Task: estimate the vdW-DF2 result for Zn2Sn2Se3Te (Cm).
Answer: mean electron effective mass 0.32 electron masses

Task: estimate the DFT (PBEsol) result for BeCa3O4 (I-42m).
Answer: mean electron effective mass 0.42 electron masses

Q: What does PBEsol+SOC give for Hf4ZrS6Se4 (P3m1)?
A: The mean electron effective mass is 0.56 electron masses.

Task: estimate the hybrid DFT (HSE06) result for Zn3GaAlSe6 (R3m) (remark: doubtful: the gap is so narrow that the bands may be inverted).
Answer: mean electron effective mass 0.12 electron masses

Q: What does hybrid DFT (HSE06) give for Rb4SSe (P4/mmm)?
A: The mean electron effective mass is 0.34 electron masses.

Task: estimate the DFT (r2SCAN) result for Ba4SSe3 (P4/mmm) (remark: doubtful).
Answer: mean electron effective mass 0.43 electron masses

Task: estimate the hybrid DFT (HSE06) result for CsH2SI (Pmma) (remark: doubtful: it relaxed to a cell whose proportions differ from the given one's by over 8%).
Answer: mean electron effective mass 0.44 electron masses

Q: What does DFT (PBEsol) give for InGaAl3P5 (R3m)?
A: The mean electron effective mass is 0.35 electron masses.

Task: estimate the DFT (PBEsol) result for MgGe2S2Se (Immm).
Answer: mean electron effective mass 0.17 electron masses

Task: estimate the HSE12s result for Rb4TlBr5 (I4).
Answer: mean electron effective mass 0.62 electron masses

Task: estimate the DFT (LDA) result for SrLaPSe (R3m).
Answer: mean electron effective mass 0.37 electron masses

Task: estimate the OFR2 result for Cs2OsO2F4 (C2/m).
Answer: mean electron effective mass 3.99 electron masses